MoTaTe₃Se, two-dimensional (2D) nanosheet by WC -> theoretical band gap 0.00 eV
ScAl₂In₃N₆ (scandium aluminum indium nitride) (C2/m), (0 1 0) face, 14.1 Å film by DFT-PBEsol -> E_surf 2.27 J m-2
BaPbAl₄Te₈ (barium lead aluminum telluride) (P422), V(Al)× defect (site 1 of 2), 28-atom cell by DFT-PBE (remark: doubtful: the moment doesn't fit the electron count, so bands are partly filled on this k-mesh) -> total spin moment per cell 1.116 μB, largest on-site spin moment 0.108 μB
Hf₂SSe₃ (Pm), two-dimensional (2D) nanosheet, 2 layers by PET-MAD-S 1.6+D3(BJ) (machine-learned potential) -> energy of cleavage 0.35 J m-2
Zn₂SSe (R3m), Sb(Zn) defect (next to 3 S and 1 Se), 1 in 14 by DFT-PBEsol -> unit-cell edge length a 3.941 Å, unit-cell parameter c 19.16 Å, average distance from the impurity site to the 4 nearest atoms 2.769 Å, ΔV/V (per-atom volumes) 3.284 %
Au6SnGe (Pmm2), Sb substituting for Sn, 1 in 4 by PBE+D3 (remark: doubtful: it includes the strain energy of another functional's geometry) -> energy of substitution 0.42 eV
ScGaN2 (P3m1), (11-20) surface, 6.7 Å film by DFT-PBEsol -> theoretical band gap 2.03 eV
W₂Se₃Te (P1̄), V(Se)× defect (site 3 of 3), 24-atom cell by HSE06@PBE -> theoretical largest energy gap near the Fermi level 1.068 eV, theoretical ε(lowest unoccupied) − ε(highest occupied) 1.068 eV
GeSiCSn (R3m) by DFT (LDA) -> average DOS within approximately ±0.4 eV of the Fermi level 0.058 states/eV per atom
SnPtSe4 (Imma), (110) surface, 10.9 Å film by PET-OMat-S (machine-learned potential) -> E_surf 0.41 J m-2
NbMoN2 (Pmm2), C substituting for N (next to 2 Mo and 4 Nb), 6.25% C by DFT-PBEsol -> average DOS within approximately ±0.4 eV of the Fermi level 0.356 states/eV per atom
BiSbSeTe₂ (P2₁/m), two-dimensional (2D) nanosheet, 1 layer by PBE+D3(BJ) -> valence band maximum below the vacuum level 5.25 eV